Task: estimate the HSE06 on r2SCAN geometries result for an O atom (bonded to 1 In and 2 Zn at 1.88 to 2.09 Å) in a-In–Ga–Zn–O with cation ratio In:Ga:Zn = 2:1:1 (quenched sample no. 3, free of defects) (remark: such values missed their lab check; a learned potential made the glass).
Answer: ¹⁷O quadrupole coupling constant (C_Q) 4.31 MHz

Task: estimate the HSE06 on r2SCAN geometries result for an O atom (bonded to 1 In, 1 Ga and 2 Zn; to 1 In, 1 Ga and 1 Zn without the defect; 3.62 Å from the defect) at interstitial H (charge +1; as a hydroxyl; nearest metals Ga at 2.4 Å, Zn at 2.6 Å, Ga at 2.6 Å, Ga at 3.1 Å and Zn at 3.1 Å) in amorphous InGaZnO4 (remark: such values missed their lab check; a learned potential made the glass).
Answer: ¹⁷O quadrupole coupling constant (C_Q) -3.31 MHz

Q: What does HSE06 on r2SCAN geometries give for an O atom (bonded to 3 In and 1 Ga; 2.89 Å from the defect) at an O vacancy holding one H (charge -1; as H on metal; the missing O was bonded to 3 In and 1 Ga; nearest metals In at 2.0 Å, Ga at 2.1 Å, In at 2.5 Å, In at 3.3 Å and In at 3.6 Å) in In-Ga-O in the amorphous phase (In:Ga at. ratio 3:1) (remark: such values missed their lab check; a learned potential made the glass; it may ionize in a larger cell; metals trap two of the electrons, and in HSE06 such forms are almost never as stable as charge +1; includes a lasting rearrangement of the glass; the sign means little, as η is near 1)?
A: The ¹⁷O quadrupole coupling constant (C_Q) is -2.76 MHz.

Task: estimate the HSE06 on r2SCAN geometries result for an O atom (bonded to 2 In and 1 Zn at 1.93 to 2.25 Å) in a-In–Ga–Zn–O with cation ratio In:Ga:Zn = 5:1:6 (quenched sample no. 4, free of defects) (remark: such values missed their lab check; a learned potential made the glass; the sign means little, as η is near 1).
Answer: ¹⁷O quadrupole coupling constant (C_Q) 4.30 MHz

Task: estimate the DFT-r2SCAN result for an O atom (bonded to 1 In and 2 Ga; 2.59 Å from the defect) at an O vacancy holding one H (charge +1; as H on metal; the missing O was bonded to 3 Ga; nearest metals Ga at 1.8 Å, Ga at 2.3 Å, Ga at 2.8 Å, Ga at 3.0 Å and Ga at 3.1 Å) in a-In–Ga–Zn–O with cation ratio In:Ga:Zn = 1:4:1 (remark: such values missed their lab check; a learned potential made the glass).
Answer: ¹⁷O quadrupole coupling constant (C_Q) 6.48 MHz and asymmetry η<sub>Q</sub> of the quadrupole coupling tensor 0.61

Task: estimate the LAK on r2SCAN geometries result for an O atom (bonded to 3 Ga and 1 Zn; to 2 Ga and 1 Zn without the defect; 2.08 Å from the defect) at an O vacancy holding two H (charge +2; as one H on metal and a hydroxyl; the missing O was bonded to 3 Ga; nearest metals Ga at 1.6 Å, Ga at 2.0 Å, Ga at 2.3 Å, Zn at 3.1 Å and Ga at 3.2 Å) in Ga-Zn-O in the amorphous phase (Ga:Zn at. ratio 2:1) (remark: such values missed their lab check; a learned potential made the glass).
Answer: ¹⁷O quadrupole coupling constant (C_Q) 3.89 MHz

Task: estimate the LAK on r2SCAN geometries result for an O atom (bonded to 2 Ga; to 3 Ga without the defect; 3.10 Å from the defect) at an O vacancy (charge +2; the missing O was bonded to 2 Ga and 1 Zn; nearest metals Zn at 2.1 Å, Ga at 2.7 Å, Ga at 2.9 Å, Ga at 3.3 Å and Ga at 3.3 Å) in amorphous In-Ga-Zn oxide (In:Ga:Zn = 1:2:1) (remark: such values missed their lab check; a learned potential made the glass; includes a lasting rearrangement of the glass).
Answer: ¹⁷O quadrupole coupling constant (C_Q) -4.21 MHz

Q: What does LAK on r2SCAN geometries give for an O atom (bonded to 3 In and 1 Zn at 1.95 to 2.26 Å) in In-Zn-O in the amorphous phase (In:Zn at. ratio 1:2) (quenched sample no. 1, free of defects) (remark: such values missed their lab check; a learned potential made the glass)?
A: The ¹⁷O quadrupole coupling constant (C_Q) is 2.33 MHz.

Q: What does DFT-r2SCAN give for an O atom (bonded to 1 In and 2 Ga at 1.85 to 2.09 Å) in amorphous In-Ga oxide (In:Ga = 1:1) (defect-free, quenched sample 1) (remark: such values missed their lab check; a learned potential made the glass; the sign means little, as η is near 1)?
A: The ¹⁷O quadrupole coupling constant (C_Q) is 2.69 MHz and the asymmetry η<sub>Q</sub> of the quadrupole coupling tensor is 0.94.

Task: estimate the HSE06 on r2SCAN geometries result for an O atom (bonded to 3 In and 1 Zn at 1.89 to 2.21 Å) in a-In–Ga–Zn–O with cation ratio In:Ga:Zn = 4:1:1 (quenched sample no. 3, free of defects) (remark: such values missed their lab check; a learned potential made the glass; the sign means little, as η is near 1).
Answer: ¹⁷O quadrupole coupling constant (C_Q) -2.32 MHz

Q: What does HSE06 on r2SCAN geometries give for an O atom (bonded to 4 Zn; 2.76 Å from the defect) at an O vacancy holding two H (charge 0; as two H on metals; the missing O was bonded to 1 In and 3 Zn; nearest metals Zn at 1.9 Å, Zn at 2.1 Å, Zn at 2.2 Å, In at 2.3 Å and Zn at 3.0 Å) in In-Zn-O in the amorphous phase (In:Zn at. ratio 1:3) (remark: such values missed their lab check; a learned potential made the glass)?
A: The ¹⁷O quadrupole coupling constant (C_Q) is -1.88 MHz.

Task: estimate the LAK on r2SCAN geometries result for an O atom (bonded to 2 In and 1 Ga; 2.80 Å from the defect) at interstitial H (charge -1; as H on metal; nearest metals In at 1.8 Å, Ga at 2.7 Å, In at 2.9 Å, Ga at 3.3 Å and Ga at 3.7 Å) in a-In–Ga–Zn–O with cation ratio In:Ga:Zn = 2:2:1 (remark: such values missed their lab check; a learned potential made the glass; usually not the lowest form at this charge; includes a lasting rearrangement of the glass).
Answer: ¹⁷O quadrupole coupling constant (C_Q) 4.07 MHz

Q: What does HSE06 on r2SCAN geometries give for an O atom (bonded to 2 Ga and 1 Zn; 2.93 Å from the defect) at an O vacancy holding one H (charge +1; as H on metal; the missing O was bonded to 1 Ga and 3 Zn; nearest metals Ga at 1.7 Å, Zn at 2.1 Å, Zn at 2.4 Å, Zn at 2.8 Å and Zn at 3.3 Å) in a-In–Ga–Zn–O with cation ratio In:Ga:Zn = 1:3:6 (remark: such values missed their lab check; a learned potential made the glass)?
A: The ¹⁷O quadrupole coupling constant (C_Q) is 5.85 MHz.